DFT results

H_i point defect near the interface of a-SiO₂ on a-InGaZnO₄ (0.6 Å into the amorphous SiO2 from interface 2, bonded to 1 O at charge +1, bonded to 1 In + 1 Zn at charge -1) was studied in HSE06 hybrid DFT (remark: one site in one model; shallow levels aren't counted), where its thermodynamically stable charge state for all Fermi levels in the gap of amorphous InGaZnO₄ equals 1 e. defect complex of an oxygen vacancy and an added fluorine atom near the a-Al₂O₃/a-InGaZnO₄ heterointerface (1.5 Å into the amorphous InGaZnO4 from interface 1) was studied in HISS (remark: one site in one model; shallow levels aren't counted), where its thermodynamically stable charge state for all Fermi levels in the gap of amorphous InGaZnO₄ equals 1 e. Within TASK, defect complex of an oxygen vacancy and an added hydrogen atom near the a-HfO₂/a-InGaZnO₄ heterointerface (1.1 Å into the amorphous HfO2 from interface 1) (remark: one site in one model; shallow levels aren't counted; the passivant doesn't stay bonded at the defect; a nearby site is lower; a lower state of another sort isn't counted; includes a wider rearrangement of the stack) is found to have a thermodynamically stable charge state for all Fermi levels in the gap of amorphous InGaZnO₄ of 3 e.